First-principles data

bare Ru(0001), Cl atom (bonded to 3 Ru of the surface) of reacted SiMe2Cl2 (split into C2H6ClSi (on Ru) and Cl (on Ru)), coverage 0.99 per nm² by RPBE ΔSCF on r²SCAN+rVV10 geometries (remark: its lab check passed, but had no case like this; other products may be lower) => BE(Cl 2p3/2) relative to the Fermi edge with single-line experimental calibration 198.96 eV
3C-SiC, Na<sub>C</sub> center by HSE06 (remark: not converged with the cell's size; a less sure level; may be too deep; a charge may not be stable) => charge-state transition level (+1/0) referenced to the VBM 1.80 eV, charge-state transition level (+1/0) under the CBM 0.43 eV
zinc-blende AlAs, Na<sub>i</sub> center by r²SCAN with HSE06 band edges (remark: a lower state may be missing) => maximum stable charge state, q<sub>max</sub> 1 e, lowest stable charge state q 0.00 e
pair of neutral B and Al atoms in vacuum, μ < 0 if Al is δ−, lowest-energy electronic solution found by scalar-relativistic r²SCAN => dipole moment μ at an interatomic distance of 0.07 Å -0.76 D, dipole moment μ at an interatomic distance of 0.1 Å -1.20 D, dipole moment μ at an interatomic distance of 0.125 Å -1.45 D, dipole moment μ at an interatomic distance of 0.15 Å -1.60 D, dipole moment μ at an interatomic distance of 0.2 Å -1.53 D, dipole moment μ at an interatomic distance of 0.25 Å -0.60 D
aqueous equilibrium [Ce(H2O)9]⁴⁺ + C2O4²⁻ ⇌ [Ce(C2O4)(H2O)6]²⁺ + 3 H2O, ligand, in any protonation state: oxalate by ωB97M-V/C-PCM//B3LYP-D4 with no outer waters (remark: the same calculation in ωB97M-V/SMD missed its lab check) => log K for binding at 25 °C 41.7
β-Si3N4 (P63/m), Pd on Si's site by r²SCAN with HSE06 band edges (remark: less sure for a partly filled d or f shell; an unsure finite-size correction; the host's gap may be too narrow) => charge-state transition level (-2/-3) referenced to the VBM 4.05 eV, charge-state transition level (-2/-3) under the CBM 1.72 eV, charge-state transition level (-3/-4) referenced to the VBM 4.57 eV, charge-state transition level (-3/-4) under the CBM 1.20 eV
Zr atom at the Cu/Ta<sub>2</sub>N coincidence interface with Cu(111) parallel to Ta-terminated trigonal Ta<sub>2</sub>N(0001), lowest-energy site, one solute atom per 0.72 nm², 13:9 surface unit cell match, twist angle 13.9°, Ta<sub>2</sub>N strain -1.2% and -1.2% by r2SCAN (remark: an idealized interface, with no sites tried inside the Ta2N) => smallest Zr-Cu spacing around the Zr solute 2.62 angstrom, Bader charge of the zirconium solute 1.52 e, atomic magnetic moment of the Zr solute, Hirshfeld partitioning 0.00 μB, V<sub>Voronoi</sub> of the Zr solute 13.2 Å^3
amorphous mixed oxide of indium, gallium and zinc in the atomic proportions 4:1:1, O atom (bonded to 1 In, 1 Ga and 1 Zn; to 2 In, 1 Ga and 1 Zn without the defect; 2.62 Å from the defect) at interstitial H (charge -1; as H on metal; nearest metals Zn at 1.8 Å, In at 1.8 Å, In at 2.8 Å, Ga at 2.9 Å and In at 3.0 Å) by r2SCAN (remark: such values missed their lab check; a learned potential made the glass; usually not the lowest form at this charge) => ¹⁷O quadrupole coupling C_Q (eQV_zz/h) -3.30 MHz, EFG asymmetry parameter η 0.74